| crystal | symmetry | functional | result |
|---|---|---|---|
| BaPtPH | P2_13 | r²SCAN | ρ_calc 8.03 g/cm^3; cohesive energy 4.19 eV/atom; Fermi-level density of states 0.375 per eV per atom |
| KNb2B2O2 | R-3m | r²SCAN | ρ_calc 5.83 g/cm^3; energy above the lowest-energy combination of other phases 127 meV atom⁻¹; cohesive energy 6.17 eV/atom; Fermi-level density of states 0.14 per eV per atom |